Calculated properties

compound  system  functional  remark  Hf 4f7/2 binding energy shift relative to the substrate peak [eV]  initial-state contribution to the Hf 4f7/2 core-level shift relative to the substrate peak [eV]  final-state term of ΔEB(Hf 4f7/2) relative to the substrate peak [eV]
a-HfO2 (6.7 OH/nm²)  surface Hf atom (bonded to 6 O, and to Cl of the adsorbate; 1.4 Å below the adsorbate-free surface's top heavy atom) beside intact adsorbed SiMe2Cl2, adsorbed at a surface density of 0.84 × 10¹⁴ per cm²  r2SCAN ΔSCF on r2SCAN+rVV10 geometries  its lab check passed, but had no case like this; one small patch, and a learned potential made the glass; at best metastable, as a reacted form is lower; a bond of the surface opens; less sure for a transition metal in a compound  0.71  0.47  0.24